formula  case  theory  remark  shortest bond length P-In [Å]  longest bond length P-In [Å]  bond length P-Si (to the adsorbate) [Å]
pristine InP (110) facet  surface P atom (bonded to 3 In, and to Si of the adsorbate; 0.4 Å below the adsorbate-free surface's top heavy atom) beside reacted SiH2Cl2 (split into ClH2Si (on P) and Cl (on In)), adsorption density 0.68 nm⁻²  r²SCAN+rVV10  other products may be lower  2.56  2.66  2.22